Calculated properties

C₆HF₅O (No. 9) by r2SCAN+D3(BJ) → minimum first-shell distance around O 0.968 Å, maximum distance from O to its first-shell neighbors 0.975 Å
C₆H₁₈BGaO (No. 14) by HSE06+D3 → minimum first-shell distance around O 1.450 Å, maximum distance from O to its first-shell neighbors 1.451 Å
Y₃Lu₃Ta₂O₁₄ (No. 5) by r²SCAN → minimum first-shell distance around O 1.924 Å, maximum distance from O to its first-shell neighbors 2.378 Å
C2H8MgN2O4S2 (P21/c) by HSE06+D3 → minimum first-shell distance around O 0.974 Å, maximum distance from O to its first-shell neighbors 0.981 Å
Ta3NbO10 (Cm) by r²SCAN → minimum first-shell distance around O 1.876 Å, maximum distance from O to its first-shell neighbors 2.208 Å
beta-Li3TaO4 (C2/c) by HSE → minimum first-shell distance around O 1.881 Å, maximum distance from O to its first-shell neighbors 2.234 Å
tetragonal WO₃ (No. 130), uniaxial strain ε = -1.5% along [001] by GGA-PBEsol → minimum first-shell distance around O 1.780 Å, maximum distance from O to its first-shell neighbors 1.903 Å
wolframite-type GaTaO4 (P2/c) by HSE → minimum first-shell distance around O 1.897 Å, maximum distance from O to its first-shell neighbors 2.117 Å